At the vdW-DF-C09 level, Pd6MnV2 (C2/m) (remark: doubtful: it includes the strain energy of another functional's geometry) shows a formation energy from the elements of -0.18 eV/atom.
According to GGA-PBEsol, Bi4CuAu5 (I4) has a formation energy from the elements of -0.01 eV/atom.
At the HSE level, Ca2PtSi (P21/m) shows a formation energy from the elements of -0.82 eV/atom.
According to r²SCAN, ReSeTe (F-43m) has a formation energy from the elements of -0.31 eV/atom.